First-principles data

At the HSE06 ΔSCF on r²SCAN+rVV10 geometries level, a surface Zn atom (bonded to 4 O; 1.3 Å below the adsorbate-free surface's top heavy atom; one of 2 alike) beside intact adsorbed BF3 on hydroxylated wurtzite ZnO(0001), with 5.6 bridging OH per nm² (coverage 0.92 per nm²) (remark: its lab check passed, but had no case like this; the slab has an unscreened polarization field; the slab's own field lowers the top's lines by roughly 0.2 eV against the substrate's; its calibration, in a metal, may not carry over; a bond of the surface opens) shows a core-level Zn 2p3/2 binding energy (from the vacuum level of the adsorbate-free surface, calibrated to one measured line) of 1024.51 eV.